{"compound": "β-Si₃N₄ (101̄0) facet modified from the bare state by swapping out 2 N for 3 O at a coverage of 0.8 swaps per nm²", "system": "cell area 1.32 nm²", "method": "r2SCAN+rVV10", "remark": "a rebuilt layer, which a real surface needn't reach; from a provisional projection", "average ICOHP of the O-Si bonds for added O coordinated to 2 Si [eV]": -8.47, "ICOBI_avg (O–Si) for added O with 2 O–Si bonds": 0.75}